Ti6C5, (110) film, roughly 9 Å in thickness, outermost Ti sites occupied by Nb / HISS / magnetic moment: 0.11 μB/atom
Ti3VC3 (Cmcm) / r²SCAN+D3(BJ) (remark: doubtful: the average over energy may be far from the value at the Fermi level itself, and can even change the other way) / D(E) averaged from about 0.4 eV below to about 0.4 eV above EF: 0.422 states/eV per atom
CsHgBrI2 (P21/m) / HSE06 / volume per atom: 51.3 Å^3/atom
Pd2AgAuZn (Cmcm) / LDA / D(E) averaged from about 0.4 eV below to about 0.4 eV above EF: 0.276 states/eV per atom
Zr4C3O (Cmmm), neutral H interstitial defect, 32-atom simulation cell, with respect to the elemental phases / HSE06 (remark: doubtful: it includes the strain energy of another functional's geometry) / formation enthalpy: 1.09 eV
RuCoCu2 (P4/mmm) / r²SCAN (remark: doubtful) / shear modulus (VRH average): 49.15 GPa / aggregate Young's modulus Y (VRH): 135.9 GPa / elastic modulus C11: 284.1 GPa / elastic modulus C12: 147.2 GPa / elastic modulus C13: 159.0 GPa / elastic modulus C33: 244.3 GPa
TaPd2 (Immm) / PBEsol / D(E) averaged from about 0.2 eV below to about 0.2 eV above EF: 0.585 states/eV per atom / Fermi-surface average of vF: 5.261 10⁵ m/s
skutterudite SrRu4Sb12 / r²SCAN+SOC / D(E) averaged from about 0.4 eV below to about 0.4 eV above EF: 0.602 states/eV per atom
Ru7Rh (P-6m2) / LDA (VWN) / D(E) averaged from about 0.4 eV below to about 0.4 eV above EF: 0.880 states/eV per atom
GaAl4P2Sb3 (Imm2), neutral Sb vacancy (next to 4 Al), 30-atom cell / PBEsol (remark: doubtful: the moment doesn't fit the electron count, so bands are partly filled on this k-mesh) / total spin magnetic moment of the cell: 0.891 μ_B / maximum atom-resolved spin moment: 0.144 μ_B
Mg5Cu, (10-10) film, ~9 Å thick ({11-20} of the parent hexagonal lattice), outermost Mg replaced by In / HSE06 / calculated Eg: 0.00 eV
(10-11)-oriented Sr4S3 surface (R-3m), 7.3 Å thick film / rev-vdW-DF2 (remark: doubtful) / D(E) averaged from about 0.2 eV below to about 0.2 eV above EF: 0.507 states/eV per atom